Computed values

formula & symmetry & method & B0 [GPa] \\
\hline
LiGe2P3 & Imm2, No. 44 & DFT (PBEsol) & 57 \\
Au2AlInO4 & R-3m, No. 166 & PET-OMat-S (machine-learned potential) & 136 \\
B6P3AsSb2 & P3m1, No. 156 & DFT (r2SCAN) & 136 \\
indium monosulfide (InS) & P-3m1, No. 164 & PBEsol+D3 & 35 \\